Formula  Symmetry  Case  Functional  Surface formation energy [J/m2]
(11-5)-oriented SbSe2 surface  C2/m  -  r2SCAN+rVV10  0.36
yttrium cobalt selenide (Y2CoSe)  Cmcm  (010) surface  r2SCAN meta-GGA  0.48
ThMnCo4 intermetallic  P-6m2  (11-21) surface  r2SCAN meta-GGA  1.91
(312)-oriented Mg5Se4S surface  I-4  -  r2SCAN meta-GGA  0.57
(118)-oriented Zn5TeSe4 surface  I-4m2  -  r2SCAN+rVV10  0.63
Be2SiO4  R-3  (0001) surface  r2SCAN+rVV10  1.64
(001)-oriented monoclinic double perovskite Sr2CaMoO6 surface  -  -  r2SCAN meta-GGA  1.02
P (phosphorus)  C2/m  (111) surface  r2SCAN+rVV10  0.14
CaMgO2 (calcium magnesium oxide)  Pmmn  (010) surface  r2SCAN meta-GGA  0.77
YS2 (yttrium disulfide)  P2_1/c  (201) surface  r2SCAN meta-GGA  0.71
titanium vanadium gallium nitride (TiVGaN)  P6_3mc  (10-13) surface  r2SCAN meta-GGA  2.06
Ba2Ca2As2O  I4/mmm  (001) surface  r2SCAN+rVV10  0.43
ZrTi2Ni intermetallic  Cmcm  (110) surface, non-spin-polarized  r2SCAN meta-GGA  2.27
chalcopyrite BeSnAs2  I-42d  (211) surface  r2SCAN meta-GGA  0.88
Sc3CuGa2 intermetallic  P-3m1  (01-13) surface  r2SCAN meta-GGA  1.39
(310)-oriented A-site-ordered perovskite EuCu3Fe4O12 surface  -  -  r2SCAN meta-GGA  1.40
MnRh3 intermetallic  Pm-3m  (110) surface  r2SCAN meta-GGA  2.33
cobalt aluminum boride (Co3Al2B2)  Cmmm  (111) surface  r2SCAN meta-GGA  1.77
Li3YBi2 intermetallic  P-3m1  (0001) surface  r2SCAN+rVV10  0.57
CrGeSbO6  P42nm  (100) surface  r2SCAN+U  1.49
sodium copper selenide (NaCuSe2)  Cccm  (110) surface  r2SCAN meta-GGA  0.16
Ti2ZnGe3  Amm2  (111) surface  r2SCAN meta-GGA  1.34
rubidium indium telluride (RbInTe)  Pnma  (001) surface  r2SCAN meta-GGA  0.17
Bi2TiO5  Cmc21  (010) surface  r2SCAN+rVV10  0.89
(10-17)-oriented hexagonal zinc metatitanate surface  -  -  r2SCAN meta-GGA  0.84
Te2O5  P21  (101) surface  r2SCAN meta-GGA  0.69
Hf3Mn2Ga6 intermetallic  Pmmn  (010) surface  r2SCAN meta-GGA  1.61
strontium nickel hydride (Sr3Ni2H9)  P-3m1  (10-11) surface  r2SCAN meta-GGA  0.61
Heusler MgNi2In  Fm-3m  (221) surface, no spin  DFT (PBEsol)  1.50
LiSnS2  R-3m  (10-11) surface  r2SCAN+rVV10  0.30
ThFeCo4 intermetallic  P-6m2  (11-21) surface  r2SCAN meta-GGA  1.93
Li6PdZn2 intermetallic  R-3m  (12-32) surface  r2SCAN meta-GGA  0.73